{"compound": "amorphous InGaZnO4", "system": "O atom (bonded to 2 Ga and 2 Zn; 3.00 Å from the defect) at an O vacancy holding one H (charge +1; as H on metal; the missing O was bonded to 1 In and 3 Ga; nearest metals Ga at 2.0 Å, Ga at 2.3 Å, Ga at 2.4 Å, In at 2.5 Å and Ga at 3.7 Å)", "method": "r2SCAN", "remark": "such values missed their lab check; a learned potential made the glass", "¹⁷O C_Q [MHz]": -4.47, "asymmetry parameter of the nuclear quadrupole interaction": 0.47}